Calculated properties

| formula | symmetry | theory | remark | result |
|---|---|---|---|---|
| KLuS2 | P63/mmc | CHGNet 0.3.0 (machine-learned potential) | - | elastic constant C44 16.98 GPa; Poisson's ratio (Hill average) 0.321; longitudinal speed of sound in a polycrystal 3.652 km/s; transverse speed of sound in a polycrystal 1.877 km/s; elastic Debye temperature 213.4 K |
| RhNiAl2 | Pmma | PET-OMat-S (machine-learned potential) | without LO-TO splitting | highest zone-center phonon frequency 347 cm⁻¹ |